1. rhombohedral NaNS3 (R-3c): HSE06 hybrid DFT calculated band-gap energy 0.00 eV
2. fluorite CaF2: GW (G0W0@PBE) calculated band-gap energy 10.62 eV [measured: band gap 11.8 eV]
3. wurtzite GaN, -1% [0001] uniaxial strain: DFT-LDA calculated band-gap energy 2.22 eV [measured: unstrained GaN (P63mc): band gap 3.4 eV (bulk)]
4. 2H-SnS2 (P-3m1), -3% biaxial strain in the (0001) plane, other dimensions held: GW (G0W0@PBEsol) calculated band-gap energy 2.00 eV [measured: unstrained SnS2 (hexagonal, P-3m1): band gap 2.22 eV (300 K)]